DFT results

Q: What does GGA-PBEsol give for Ga₃Al₂Bi₄Sb (P1)?
A: The formation enthalpy is 0.0 eV per atom.

Q: What does PBEsol+SOC give for Sc₃MgIn₂ (P4/mmm)?
A: The average DOS within approximately ±0.2 eV of the Fermi level is 0.758 states/eV per atom.